Simulation summary

At the r2SCAN+rVV10 level, ordered In0.75Al0.25Bi (space group P-42m) shows a net magnetic moment μ of 0.00 μ_B/atom.
At the rev-vdW-DF2 level, Nb2 Ta1 Te5 (space group C2/m) shows a net magnetic moment μ of 0.00 μ_B/atom.